Computed values

GdVO3 (Pnma) / DFT (PBEsol) (remark: not the ground state) / bulk modulus 197 GPa
ordered Sr2Zn0.5Cd0.5O3 (C2/m) / MACE-MPA-0 (machine-learned potential) / bulk modulus 85 GPa
CaPdAuAl2 (Fmm2) / PET-MAD-S 1.6 (machine-learned potential) / bulk modulus 85 GPa
Pd5Zn6 (C2/m) / DFT (PBEsol) (remark: doubtful: it relaxed to a cell whose proportions differ from the given one's by over 8%) / bulk modulus 140 GPa
Sr2ZnPAs (P21/m) / PET-MAD-S 1.6 (machine-learned potential) / bulk modulus 39 GPa
Ta3Mo2Fe (P4/mmm) / PET-OMat-S (machine-learned potential) / bulk modulus 216 GPa
Sr4Mg3Zn2 (C2/m) / PET-OMat-S (machine-learned potential) / bulk modulus 20 GPa
CaRuB (P4/nmm) / DFT (PBEsol) (remark: doubtful) / bulk modulus 38 GPa
CsCrTe2 (C2/m) / MACE-MPA-0 (machine-learned potential) / bulk modulus 34 GPa
ZrInSeS (R3m) / DFT (PBEsol) / bulk modulus 43 GPa
La3Rh2In2Ga (Amm2) / DFT (PBEsol) / bulk modulus 70 GPa
BaScAuSe3 (P21/m) / PET-MAD-S 1.6 (machine-learned potential) / bulk modulus 48 GPa
Ti5NbAl2C4 (P-3m1) / MACE-MPA-0 (machine-learned potential) / bulk modulus 142 GPa
MoNiGe (Pnma) / PET-OMat-S (machine-learned potential) / bulk modulus 205 GPa
BaIr4In6 (I-42m) / DFT (PBEsol) / bulk modulus 112 GPa
Ga4Al2P3Sb3 (Cm) / DFT (PBEsol) / bulk modulus 65 GPa
LiSrSb (P4/nmm) / HSE12 / bulk modulus 36 GPa
Al5GaN2P3As (Cm) / PET-OMat-S+D3(BJ) (machine-learned potential) / bulk modulus 100 GPa
Y2IrNiAl (Imm2) / DFT (PBEsol) / bulk modulus 116 GPa
SrCaCo4B4 (F222) / MACE-MPA-0 (machine-learned potential) / bulk modulus 134 GPa
Sr2Pb4TeSe5 (C2/m) / MACE-MPA-0 (machine-learned potential) / bulk modulus 41 GPa
ordered Cd0.25Zn0.25Hg0.5S0.25Te0.75 (Amm2) / Stillinger-Weber (force field) / bulk modulus 48 GPa
Nb3Se (Pm-3n) / DFT (r2SCAN) / bulk modulus 173 GPa
La2RuFeSi4 (Amm2) / DFT (r2SCAN) / bulk modulus 114 GPa